Computed values

r²SCAN on HSE06 geometries gives the Mn_Ga–Sc_Ga pair in GaN (charge +2, spin 1, about Cs symmetry, nucleus: Ga with 4 N at 1.92 to 2.06 Å, 3.27 Å from the atom with the most spin, mean of 2 alike) (remark: the isotropic part lacks core polarization; in a test radical the isotropic part was over 25% off the all-electron value) an isotropic ⁶⁹Ga hyperfine coupling a of 28.3 MHz and an axial ⁶⁹Ga hyperfine coupling b (A∥ = a + 2b) of 1.76 MHz.